| Formula | Symmetry | System | Functional | Cell parameter a [Å] | Cell parameter along the b axis [Å] | c [Å] | Density ρ [g/cm³] | Average nearest-neighbor distance [Å] | Shortest Hf–X distance (X in the first shell) [Å] |
|---|---|---|---|---|---|---|---|---|---|
| Fe2 H2 Hf1 Ti1 | Amm2 | (001) in-plane biaxial strain of -1.6% | DFT (PBE) | 4.128 | 2.938 | 10.11 | 9.214 | 1.854 | 2.089 |